First-principles data

r2SCAN run on a regular Si-N bond near the interface of nitrided SiO2 on Si(001), 1.5 Å into the amorphous SiO2 from interface 1, total charge 0, reaction: Si-N + H2 → Si-H + H-N (remark: one path at one site in one model; may include a change elsewhere in the stack; the reactants have a lower arrangement; not checked against measurements) finished: ΔE‡ (forward) = 1.92 eV, total-energy change from initial to final state = 0.13 eV
scalar-relativistic r2SCAN run on free pair of neutral iron and hafnium atoms, lowest electronic state found, spin-unrestricted finished: expectation value of the total spin-squared operator S² at r = 0.7 Å = 2.00, expectation value of the total spin-squared operator S² at r = 0.8 Å = 0.32, expectation value of the total spin-squared operator S² at r = 0.9 Å = 0.13, expectation value of the total spin-squared operator S² at r = 1 Å = 0.16, expectation value of the total spin-squared operator S² at r = 1.1 Å = 0.22, expectation value of the total spin-squared operator S² at r = 1.2 Å = 0.26
PBEsol on r2SCAN geometries run on a-HfO2 between two TiN(001) contacts (5.2 extra O/nm²), O vacancy (4.2 Å into the amorphous HfO2 from the electrode's outer plane; nearest its centre are O at 2.0 Å, Hf at 2.1 Å and O at 2.2 Å) in a stack (remark: atoms' shifts narrowly missed their lab check; one small model of the interface; the stack has a lower, rebuilt form; includes a wider rearrangement of the stack) finished: mean defect-induced chemical shift of the oxygen 1s binding energy (initial state, 2 atoms at 2.9 Å from the defect centre) = 0.13 eV, initial-state O 1s core-electron binding energy shift (ΔCEBE) induced by the defect on one atom lying 3.0 Å from its centre, the lower in value of 2 classes at that radius = -0.25 eV, defect-induced O 1s XPS binding energy shift in the initial-state approximation for the one atom of the higher-valued of 2 types located 3.0 Å from the center of the defect = 0.18 eV, defect-induced Hf 4f core-level binding-energy shift without final-state effects, for an individual atom 3.3 Å from the defect centre = -0.01 eV, defect-induced O 1s core-level binding-energy shift without final-state effects, for an individual atom 3.4 Å from the defect centre = 0.65 eV, defect-induced Hf 4f core-level binding-energy shift without final-state effects, for an individual atom 3.5 Å from the defect centre = 0.16 eV
r2SCAN+rVV10 on rescaled r2SCAN geometries run on TiN in Fm-3m finished: formation enthalpy = -2.0 eV atom⁻¹; vs experimental value: formation enthalpy -336 kJ/mol (NaCl type, 298 K)
HSE06 on r2SCAN geometries run on AlN in P6_3mc, ordered alloy formed by replacing 1 out of every 8 N atoms with As, wurtzite structure, neutral Al8N7As cell of symmetry P3m1, in shear on (10-10) along [-12-10], other stresses relaxed (remark: on a coarse k-mesh that may miss the band edges) finished: Eg at the highest stress reached in r2SCAN (highest filled to lowest empty state, 0 if the impurity supplies carriers) = 3.00 eV
PBEsol ΔSCF on r2SCAN+rVV10 geometries run on clean RuAl(110), surface Ru atom (bonded to 6 Al and 4 Ru, and to Cl of the adsorbate; 0.1 Å above the adsorbate-free surface's top heavy atom; one of 2 alike) beside intact adsorbed SiH2Cl2, coverage 1.00 per nm² (remark: its lab check passed, but had no case like this; at best metastable, as a reacted form is lower) finished: Ru 3d5/2 binding energy shift relative to the substrate peak = 0.02 eV
r2SCAN run on H at an O vacancy site in amorphous In W oxide with In and W in the atomic ratio 14:1, charge +1, with H bonded to In at 1.91 Å, In at 2.06 Å, and 2.63 Å from the nearest O (remark: a learned potential made the glass; this method's wavenumbers just missed their lab check) finished: largest harmonic wavenumber of the hydrogen vibrations = 1272 cm⁻¹, q_Bader(H) = -0.46 e
r2SCAN+rVV10//rev-vdW-DF2 run on reaction MoO2F2(g) + 1/4 (CH3)3CNH2(g) → Mo(s) + CO2(g) + 1/4 NH3(g) + 2 HF(g) (remark: this method missed its lab check, putting depositions too far uphill) finished: electronic contribution to the reaction energy = 1.83 eV, reaction Gibbs energy at 200 °C with all gaseous species at partial pressures of 1 bar = 0.56 eV, reaction Gibbs energy at 300 °C with all gaseous species at partial pressures of 1 bar = 0.31 eV, reaction Gibbs energy at 400 °C with all gaseous species at partial pressures of 1 bar = 0.05 eV